At the PBEsol level, LiC (I4_1/acd, No. 142) shows a mass density of 1.369 g/cm3, an avg. NN distance rNN of 1.725 Å, a unit cell dimension a of 5.933 Å, a c lattice constant of 10.45 Å and an average distance from the Li site to its 6 nearest neighbors of 2.295 Å. As measured, LiC (orthorhombic, Immm) has a density of 1.3 g/cm³.
At the SevenNet-0 (machine-learned potential) level, Zr3Hf5Si8 (C2, No. 5) shows a volume of 17 Å3/atom.
According to revTPSS, Al5WTi2 (Pmm2, No. 25) has a density of states N(E) averaged over approximately EF ± 0.2 eV of 0.569 states/eV per atom.
At the LDA level, CoNiGeSi (P4mm) shows a mean Fermi velocity ⟨vF⟩ of 3.581 10⁵ m/s.
At the r2SCAN level, Pt2Ge (P6_3/mmc, No. 194) shows a formation energy of -0.2 eV/atom.
At the PBE level, In2Ni3Au2 (Cm, No. 8) shows a mean radius of the first coordination shell around the indium site of 2.708 Å.
At the r2SCAN level, VTaO5 (Pmn2_1, No. 31) (remark: doubtful: it includes the strain energy of another functional's geometry) shows a formation energy of -2.8 eV/atom.
According to PBEsol, CuPt-ordered InGaAs2 (R3m) has a lowest q = 0 optical phonon frequency ν_opt (minus sign if imaginary) of 45.81 cm-1.